- hexagonal Laves phase Os2Y: r²SCAN magnetic moment per atom 0.00 μB/atom
- P5Rb3Ru4 (space group Im-3m, No. 229): r2SCAN+rVV10 magnetic moment per atom 0.00 μB/atom
- Mg3MnO4 (space group I4/mmm, No. 139): r2SCAN+U magnetic moment per atom 0.00 μB/atom
- I2La2Po (space group P-3m1, No. 164): PBE magnetic moment per atom 0.00 μB/atom
- Cl6GdNa3 (space group R-3, No. 148): r²SCAN (remark: the magnetic order is undecided) magnetic moment per atom 0.70 μB/atom
- Ta4WGe3B (space group Cmcm): PBE magnetic moment per atom 0.00 μB/atom
- CMn2O6Se (space group Pmc21, No. 26): r2SCAN+U magnetic moment per atom 0.00 μB/atom
- CoO6SbSr2 (space group C2/m, No. 12): r2SCAN+U magnetic moment per atom 0.00 μB/atom
- ordered Ta0.5Nb0.5B2 (space group P6/mmm, No. 191): PBE magnetic moment per atom 0.00 μB/atom
- ordered KMg0.5Cd3.5 (space group I4/mmm, No. 139): r²SCAN magnetic moment per atom 0.00 μB/atom
- BaFeH6K (space group F-43m, No. 216): r²SCAN (remark: the magnetic order is undecided) magnetic moment per atom 0.11 μB/atom
- Cr2Cu2O5S2Sr3 (space group I4/mmm, No. 139): r²SCAN magnetic moment per atom 0.00 μB/atom